Zr2VCo2 (space group Immm, orthorhombic); r2SCAN; Zr 4d electron count per atom (filled states) 3.1; mean energy of the filled zirconium 4d states measured from the Fermi level -2.07 eV; V 3d electron count per atom (filled states) 4.0; mean energy of the filled vanadium 3d states measured from the Fermi level -1.98 eV; Co 3d electron count per atom (filled states) 7.9; mean energy of the filled cobalt 3d states measured from the Fermi level -2.24 eV